Computed values

crystal  symmetry  functional  result
KCaCoH6  F-43m  DFT-r2SCAN  highest piezoelectric coupling k² for thickness-longitudinal vibration 8.5 %; highest longitudinal piezoelectric charge constant 17.9 pC/N; maximum longitudinal piezoelectric stress coefficient 0.74 C m⁻²; max. clamped-film piezoelectric constant e31,f 0.78 C m⁻²; highest longitudinal piezoelectric g constant 172.1 mV m/N; max. harvester FoM e31,f²/ε 6.5 GPa
Zr3SiO8  I-42m  DFT-r2SCAN  highest piezoelectric coupling k² for thickness-longitudinal vibration 11.6 %; maximum longitudinal piezoelectric stress coefficient 2.62 C m⁻²; max. clamped-film piezoelectric constant e31,f 9.93 C m⁻²; max. harvester FoM e31,f²/ε 161.3 GPa; hydrostatic piezoelectric charge coefficient 0.0 pC/N; highest piezoelectric coupling k² for thickness-shear vibration 85.3 %
dipotassium hexafluorostannate  P31c  DFT-r2SCAN  highest piezoelectric coupling k² for thickness-longitudinal vibration 10.9 %; maximum longitudinal piezoelectric stress coefficient 0.47 C m⁻²; max. clamped-film piezoelectric constant e31,f 0.28 C m⁻²; max. harvester FoM e31,f²/ε 1.1 GPa; hydrostatic piezoelectric charge coefficient 30.3 pC/N; algebraically smallest principal piezoelectric strain constant under a polar-axis field 7.8 pC/N
Rb2GeF6  P63mc  DFT-r2SCAN  highest piezoelectric coupling k² for thickness-longitudinal vibration 0.0 %; highest longitudinal piezoelectric charge constant 1.1 pC/N; maximum longitudinal piezoelectric stress coefficient 0.03 C m⁻²; max. clamped-film piezoelectric constant e31,f 0.06 C m⁻²; highest longitudinal piezoelectric g constant 21.6 mV m/N; max. harvester FoM e31,f²/ε 0.1 GPa
MgPH  C2  DFT-r2SCAN  highest piezoelectric coupling k² for thickness-longitudinal vibration 0.7 %; highest longitudinal piezoelectric charge constant 2.7 pC/N; maximum longitudinal piezoelectric stress coefficient 0.18 C m⁻²; max. clamped-film piezoelectric constant e31,f 0.37 C m⁻²; highest longitudinal piezoelectric g constant 35.9 mV m/N; max. harvester FoM e31,f²/ε 1.6 GPa
lead hafnium oxide  R3m  DFT-r2SCAN  highest piezoelectric coupling k² for thickness-longitudinal vibration 14.2 %; highest longitudinal piezoelectric charge constant 25.5 pC/N; maximum longitudinal piezoelectric stress coefficient 3.70 C m⁻²; highest longitudinal piezoelectric g constant 53.8 mV m/N; hydrostatic piezoelectric charge coefficient 9.4 pC/N; maximum shear piezoelectric coefficient 56.6 pC/N
RbHClF  Cm  DFT-r2SCAN  highest piezoelectric coupling k² for thickness-longitudinal vibration 4.4 %; maximum longitudinal piezoelectric stress coefficient 0.21 C m⁻²; max. clamped-film piezoelectric constant e31,f 0.20 C m⁻²; max. harvester FoM e31,f²/ε 1.1 GPa; hydrostatic piezoelectric charge coefficient 4.6 pC/N
KLaSiS4  P21  DFT-r2SCAN  highest piezoelectric coupling k² for thickness-longitudinal vibration 11.2 %; highest longitudinal piezoelectric charge constant 19.4 pC/N; maximum longitudinal piezoelectric stress coefficient 0.84 C m⁻²; max. clamped-film piezoelectric constant e31,f 0.33 C m⁻²; highest longitudinal piezoelectric g constant 139.5 mV m/N; max. harvester FoM e31,f²/ε 1.3 GPa
potassium yttrium carbonate  P312  DFT-r2SCAN  highest piezoelectric coupling k² for thickness-longitudinal vibration 0.0 %; highest longitudinal piezoelectric charge constant 0.1 pC/N; maximum longitudinal piezoelectric stress coefficient 0.02 C m⁻²; highest longitudinal piezoelectric g constant 1.0 mV m/N; hydrostatic piezoelectric charge coefficient 0.0 pC/N; maximum shear piezoelectric coefficient 7.5 pC/N
ε-oxovanadium(V) phosphate  Cc  DFT-r2SCAN  highest piezoelectric coupling k² for thickness-longitudinal vibration 19.2 %; highest longitudinal piezoelectric charge constant 20.3 pC/N; maximum longitudinal piezoelectric stress coefficient 1.10 C m⁻²; max. clamped-film piezoelectric constant e31,f 0.82 C m⁻²; highest longitudinal piezoelectric g constant 194.4 mV m/N; max. harvester FoM e31,f²/ε 6.7 GPa
TaON  I41md  DFT-r2SCAN  highest piezoelectric coupling k² for thickness-longitudinal vibration 5.8 %; highest longitudinal piezoelectric charge constant 14.0 pC/N; maximum longitudinal piezoelectric stress coefficient 2.18 C m⁻²; max. clamped-film piezoelectric constant e31,f 1.71 C m⁻²; highest longitudinal piezoelectric g constant 44.3 mV m/N; max. harvester FoM e31,f²/ε 9.6 GPa
BaBeGeO4  I-4  DFT-r2SCAN  highest piezoelectric coupling k² for thickness-longitudinal vibration 3.6 %; maximum longitudinal piezoelectric stress coefficient 0.61 C m⁻²; hydrostatic piezoelectric charge coefficient 0.0 pC/N